compound, symmetry, system, functional, remark, result
Cd3ZnS3Te, "P3m1, trigonal", "(11-20) slab, 10.3 Å film", HISS, -, ionization energy 6.1 eV
TaW2MoP4, "P-6m2, hexagonal", "(11-20) slab, 4.8 Å film", optB88-vdW, -, D(E) averaged from about 0.2 eV below to about 0.2 eV above EF 0.477 states/eV per atom
Hf2Au3, -, "(110)-oriented film, about 7 Å thick", GGA-PBEsol, -, lattice constant a 4.898 angstrom; unit-cell edge length b 15.35 angstrom; avg. NN distance rNN 2.798 angstrom; thickness excluding van der Waals radii 5.075 angstrom
In3Ga2Al2P7, R3m, "neutral P vacancy (site 5 of 7), 42-atom cell, from the pure elements", AM05, doubtful: it includes the strain energy of another functional's geometry, formation energy 3.0 eV
BaNiGe, "Pnma, orthorhombic", "point defect Sb_{Ge}, 1 in 8", HSE, -, D(E) averaged from about 0.4 eV below to about 0.4 eV above EF 0.370 states/eV per atom
Cd4S2SeTe, "Amm2, orthorhombic", -, Stillinger-Weber (force field), -, V/N 28 Å³ per atom
MoPd4, "R-3m, rhombohedral", "(10-11) slab, 7.1 Å film", MACE-MPA-0 (machine-learned potential), -, surface energy per unit area 1.7 J m-2
V8Ni, "I4/mmm, tetragonal", "(100) slab, 8.7 Å film", GGA-PBEsol, "doubtful: the cells may be in different spin or electronic states, so their differences needn't come from the stated change", D(E) averaged from about 0.2 eV below to about 0.2 eV above EF 1.456 states/eV per atom